YRh$_{2}$Ge$_{2}$ (I4/mmm, No. 139), (0 0 1) surface by PET-MAD => transition-state energy E$_{TS}$ for dissociative adsorption of H$_{2}$ (ML force field for both relaxation and energies) 0.46 eV, machine-learned force field (MLFF) energy of side-by-side H$_{2}$ dissociation products at MLFF-optimized geometries -0.46 eV
fluorite-type PtGa2 (Fm-3m), (111) surface by PET-MAD => transition-state energy E$_{TS}$ for dissociative adsorption of H$_{2}$ (ML force field for both relaxation and energies) 0.73 eV, machine-learned force field (MLFF) energy of side-by-side H$_{2}$ dissociation products at MLFF-optimized geometries 0.30 eV
NbVIn$_{2}$C (R3m, No. 160), (10-14) surface by PET-MAD => transition-state energy E$_{TS}$ for dissociative adsorption of H$_{2}$ (ML force field for both relaxation and energies) -0.11 eV, machine learning force field (MLFF) energy of nondissociative H$_{2}$ adsorption at MLFF-relaxed geometries -0.37 eV, machine-learned force field (MLFF) energy of side-by-side H$_{2}$ dissociation products at MLFF-optimized geometries -0.92 eV
LaPd$_{2}$Ge$_{2}$ (I4/mmm, No. 139), (1 0 3) surface by PET-MAD => transition-state energy E$_{TS}$ for dissociative adsorption of H$_{2}$ (ML force field for both relaxation and energies) 0.17 eV, machine learning force field (MLFF) energy of nondissociative H$_{2}$ adsorption at MLFF-relaxed geometries -0.07 eV, machine-learned force field (MLFF) energy of side-by-side H$_{2}$ dissociation products at MLFF-optimized geometries -0.10 eV